First-principles data

Calculations on Hf-site Ti in HfO<sub>4</sub>Zr (Pc) (spin state with total moment 2 μB for defect charge +2 and 1 μB for defect charge +1) with HSE06 (remark: the same atoms are lower as another defect; such values missed their lab check) yield an effective phonon energy (charge +2, along the +2/+1 configuration coordinate) of 32 meV, a relaxation energy (charge +1, from the geometry of charge +2) of 1.30 eV, a Huang Rhys factor (charge +1, from the geometry of charge +2) of 34, an effective phonon energy (charge +1, along the +2/+1 configuration coordinate) of 34 meV and an emission width at 0 K (electron capture at charge +2) of 0.56 eV.

Calculations on a vacancy of Al in rhombohedral LaAlO3 (R-3c) (net spin 3 μB at charge +2 and 2 μB at charge +1) with HSE06 (remark: the same atoms are lower as another defect; the spin is unsure; such values missed their lab check) yield an effective phonon energy (charge +2, along the +2/+1 configuration coordinate) of 24 meV, a relaxation energy (charge +1, from the geometry of charge +2) of 1.45 eV, a Huang Rhys factor (charge +1, from the geometry of charge +2) of 43 and an effective phonon energy (charge +1, along the +2/+1 configuration coordinate) of 29 meV.